DFT results

tetragonal barium lanthanum antimonide BaLa2Sb2 (P4/mbm, No. 127)
functional: r2SCAN+rVV10
nearest neighbours (La–Sb): 3.37 Å
nearest neighbours (Ba–Sb): 3.43 Å

TiCuIn2 (P4/mmm)
functional: r2SCAN meta-GGA
nearest neighbours (Cu–In): 2.90 Å
nearest neighbours (Ti–In): 2.90 Å

monoclinic francium copper cobalt fluoride Fr2Cu3CoF12 (C2/m, No. 12)
functional: r2SCAN+U
nearest neighbours (Co–F): 1.84 Å
nearest neighbours (Cu–F): 1.91 Å
nearest neighbours (Fr–F): 3.07 Å

orthorhombic intermetallic Zr3FeAu (Fmmm, No. 69)
functional: r2SCAN meta-GGA
nearest neighbours (Zr–Fe): 2.53 Å
nearest neighbours (Au–Au): 2.60 Å

monoclinic thallium uranium plutonium selenide Tl3U2PuSe6 (C2/m, No. 12)
functional: r2SCAN+rVV10
nearest neighbours (U–Se): 2.93 Å
nearest neighbours (Pu–Se): 2.94 Å
nearest neighbours (Tl–Se): 3.30 Å

monoclinic intermetallic Fe2Pt (C2/m, No. 12)
functional: r2SCAN meta-GGA
nearest neighbours (Fe–Pt): 2.61 Å

triclinic diyttrium tritelluride (P-1, No. 2)
functional: r2SCAN+rVV10
nearest neighbours (Y–Te): 3.03 Å

Ba2LaMg (P4mm)
functional: r2SCAN meta-GGA
nearest neighbours (La–Mg): 3.42 Å
nearest neighbours (Ba–Mg): 3.79 Å
nearest neighbours (Ba–La): 3.99 Å